DFT results

1. Sn4S5Se3, sheet, -1% uniaxial strain in its plane, at right angles to a shortest lattice vector: PW91 (remark: doubtful) VBM depth below vacuum 6.10 eV
2. Sb2SeTe2, sheet: LAK (remark: doubtful) VBM depth below vacuum 4.84 eV